Simulation summary

Ba2CaRuSe6 (space group I4/m), under biaxial strain of -1.2% in the (001) plane by HSE06 -> theoretical energy band gap 1.02 eV
In2Al3As3Sb2 (space group Imm2), under biaxial strain of +1% in the (001) plane by HSE06 -> theoretical energy band gap 1.03 eV
C6H14O5 (space group C2), under 1.5 GPa pressure by HSE06+D3(BJ) -> theoretical energy band gap 7.50 eV
YSc2Ga2N5 (space group R3m) by r²SCAN -> theoretical energy band gap 1.23 eV
HfNb3Mo3Al (space group R3) by HSE06 -> theoretical energy band gap 0.00 eV
PuIr2Si2 (space group P4/nmm), uniaxially strained by +2.25% along [110] by r²SCAN (remark: not the ground state) -> theoretical energy band gap 0.00 eV
CaCu3O4 (space group Cmmm), uniaxially strained by -1.5% along [010] by HSE06 (remark: doubtful) -> theoretical energy band gap 2.62 eV
HgZn7S6Se2 (space group P3m1) by HSE06 -> theoretical energy band gap 2.04 eV
Pt2Al3 (space group P6_3/mmc), under 9 GPa pressure by r²SCAN -> theoretical energy band gap 0.00 eV
Nb6MnMg (space group Pm-3), uniaxially strained by -1.6% along [111] by HSE06 -> theoretical energy band gap 0.00 eV
AgLiWO4 (space group I-4), cell parameters taken from NaLiWO4 by PBE0 -> theoretical energy band gap 4.98 eV
Sc4MoIr3 (space group I4/mmm) by MS1 -> theoretical energy band gap 0.00 eV
C2As2F12N2Te4 (space group P2_1/c), under 4 GPa pressure by r²SCAN+D3(BJ) -> theoretical energy band gap 1.51 eV
GaAl5As4Sb2 (space group P3m1), +5.4% [0001]/[1-100] shear strain by HSE06 -> theoretical energy band gap 0.56 eV
BeHg4Te5 (space group I-4) by HSE06 -> theoretical energy band gap 0.63 eV
YP (space group Pm-3m) by HSE06 -> theoretical energy band gap 0.00 eV [measured: YP (Fm-3m): band gap = 1.0 eV]
Hf2ZrSnS8 (space group P-1), ordered variant in P-1 by r²SCAN+D3(BJ) -> theoretical energy band gap 0.94 eV
Ta3FePt (space group Cmme), cell parameters taken from Ta3FeNi by HSE06 -> theoretical energy band gap 0.00 eV
FeTi2Te4 (space group C2/m) by PBEsol -> theoretical energy band gap 0.00 eV
ZrSn2S4Se2 (space group Cm) by CAM-B3LYP -> theoretical energy band gap 3.81 eV
K2MgCl2I2 (space group I4/mmm), under 2 GPa pressure by r²SCAN -> theoretical energy band gap 4.55 eV
Sc3CrN4 (space group P2/c) by optPBE-vdW -> theoretical energy band gap 0.33 eV
PbSn2ZnSe4 (space group P4mm) by SOGGA -> theoretical energy band gap 0.00 eV
Sr3MnN3 (space group P6_3/m), under biaxial strain of +1% in the (0001) plane by PBEsol -> theoretical energy band gap 0.00 eV